PBEsol predicts that the (11-20) surface of SrCd2Sb2 (P-3m1) (7.1 Å film) has a mean distance to the nearest neighbour of 2.922 Å, a distance between the film's outermost nuclei of 5.149 Å and a shortest distance between two atoms of 2.824 Å. PBEsol predicts that the (11-20) surface of Ga2AlN3 (P3m1) (9.5 Å film) has a mean distance to the nearest neighbour of 1.876 Å, a distance between the film's outermost nuclei of 8.028 Å and a shortest distance between two atoms of 1.795 Å. PBEsol gives the (0 1 0) surface plane of ordered Mg0.25Zn0.75O (Amm2) (11.7 Å film) (remark: doubtful: the cell's symmetry or starting geometry may have kept it from a lower structure) a mean distance to the nearest neighbour of 1.906 Å, a distance between the film's outermost nuclei of 10.76 Å and a shortest distance between two atoms of 1.846 Å. PBEsol predicts that the (110) surface of rutile GeO2 (P42/mnm) (9.4 Å film) has a mean distance to the nearest neighbour of 1.860 Å, a distance between the film's outermost nuclei of 8.757 Å and a shortest distance between two atoms of 1.815 Å. PBEsol predicts that the (11-20) surface plane of EuGe2-type calcium disilicide (9.7 Å film) has a mean distance to the nearest neighbour of 2.609 Å, a distance between the film's outermost nuclei of 8.181 Å and a shortest distance between two atoms of 2.351 Å. PBEsol gives a 2D sheet of Al5InTeSe3S2 a mean distance to the nearest neighbour of 2.423 Å, a height between the outermost atoms of 5.139 Å, a lattice constant a of 6.483 Å, a lattice constant b of 11.28 Å, a mean distance from In to its 4 nearest neighbours of 2.661 Å and a mean distance from Al to its 4 nearest neighbours of 2.475 Å. PBE predicts that the (10-10) surface plane of LaY (R-3m) (6.4 Å film) has a mean distance to the nearest neighbour of 3.406 Å, a distance between the film's outermost nuclei of 5.768 Å and a shortest distance between two atoms of 3.335 Å. PBE gives the (10-10) surface plane of 3R-CuRhO2 (5.4 Å film) a mean distance to the nearest neighbour of 1.864 Å, a distance between the film's outermost nuclei of 4.864 Å and a shortest distance between two atoms of 1.780 Å. PBEsol predicts that the (11-20) surface plane of TaSiC2 (P6_3mc) (6.4 Å film) has a mean distance to the nearest neighbour of 1.886 Å, a distance between the film's outermost nuclei of 4.934 Å and a shortest distance between two atoms of 1.802 Å. PBEsol predicts that the (0001) surface plane of hexagonal Ni3Sn (8.4 Å film) has a mean distance to the nearest neighbour of 2.511 Å, a distance between the film's outermost nuclei of 6.624 Å and a shortest distance between two atoms of 2.480 Å. PBEsol predicts that the (1 1 0) surface plane of ordered Hf0.8Zr0.2C (C2/m) (9.3 Å film) has a mean distance to the nearest neighbour of 2.169 Å, a distance between the film's outermost nuclei of 8.297 Å and a shortest distance between two atoms of 2.035 Å. PBE gives the (11-20) surface plane of Ge3C (P3m1) (7.3 Å film) a mean distance to the nearest neighbour of 2.098 Å, a distance between the film's outermost nuclei of 6.971 Å and a shortest distance between two atoms of 1.917 Å.